| formula | case | method | remark | μ_Li (Hirshfeld) [Bohr magnetons] | total spin moment M_tot [Bohr magnetons] |
|---|---|---|---|---|---|
| one Li atom on suspended graphene with a H-saturated double vacancy, each of its 4 edge atoms bearing one H | as adsorbed | r2SCAN+rVV10 | the spin state depends on the k-mesh | 0.00 | 0 |
| isolated Li atom on substrate-free 1H-MoSe₂ single layer with two side-by-side through-thickness Se divacancies | TS for passing through the sheet | r2SCAN+rVV10 | the spin state depends on the k-mesh | 0.13 | 3 |